At the ωB97M-V//r²SCAN+rVV10 level, hexafluoroacetylacetone (enol) adsorbed on α-cristobalite SiO2(101) with 2.4 OSiMe3 and 2.4 OH per nm² (coverage 0.61 per nm², reacted: C6H5O2F6 (with CH3 from the surface, on Si), 1 O-H bond opened and 1 O-H bond formed) (remark: not checked against measurements; one of several forms of this termination; other products may be lower) shows a reaction energy for chemisorption from the gas, with reaction at the surface (negative = exothermic) of -2.00 eV. According to r²SCAN+rVV10, Cl₂/Si(111):H, with each top-layer Si bonded to a single H (coverage 0.87 per nm², reacted: split into 2 × Cl (on Si), 1 Cl-Cl bond opened) (remark: not checked against measurements; other products may be lower) has a reaction energy for chemisorption from the gas, with reaction at the surface (negative = exothermic) of -2.56 eV. At the rev-vdW-DF2//r²SCAN+rVV10 level, SiMeCl3 adsorbed on bare α-Al2O3(0001) (coverage 0.73 per nm², reacted: split into SiCH3Cl2 (on Al and O) and Cl (on Al), 1 Si-Cl bond opened) (remark: not checked against measurements; other products may be lower) shows a reaction energy for chemisorption from the gas, with reaction at the surface (negative = exothermic) of -2.21 eV.